Computed values

r2SCAN predicts that the Pt_Pd defect in PdAuAgIn (space group I-4m2, No. 119) (1-in-8 replacement) has a substitution energy of 0.23 eV. HSE06 gives the Ag_Mg defect in Rb₂MgMnF₆ (space group P4/mmm, No. 123) (1-in-4 replacement) (remark: not the ground state; doubtful: it includes the strain energy of another functional's geometry) a substitution energy of 7.33 eV. HSE06 predicts that the Se_Te defect (site 2 of 2) in Cd₅ZnS₄Te₂ (space group P3m1, No. 156) (1-in-8 replacement) (remark: doubtful: it includes the strain energy of another functional's geometry) has a substitution energy of -0.58 eV. HSE06 predicts that the In_Ga defect (site 2 of 4) in Ga₄AlP₃Sb₂ (space group Cm, No. 8) (1-in-12 replacement) (remark: doubtful: it includes the strain energy of another functional's geometry) has a substitution energy of 0.42 eV. r2SCAN+D3(BJ) gives the P_Sb defect (5-fold site) in Sr₂Ir₄SnSb₃ (space group C222, No. 21) (1-in-9 replacement) (remark: doubtful: it includes the strain energy of another functional's geometry) a substitution energy of -0.56 eV. HSE06 predicts that the Hg_Ga defect (site 2 of 3) in ScFe₆Ga₆ (space group C2/m, No. 12) (1-in-12 replacement) (remark: doubtful: it includes the strain energy of another functional's geometry) has a substitution energy of 1.17 eV. r2SCAN+SOC predicts that the P_Te defect (site 1 of 2) in Sc₆As₂Te₃Se (space group P-1, No. 2) (1-in-9 replacement) (remark: doubtful: it includes the strain energy of another functional's geometry) has a substitution energy of -0.78 eV. r2SCAN predicts that the Sn_In defect (next to 3 Co and 3 Cu) in CoCuIn₃ (space group P3m1, No. 156) (1-in-18 replacement) has a substitution energy of 0.12 eV.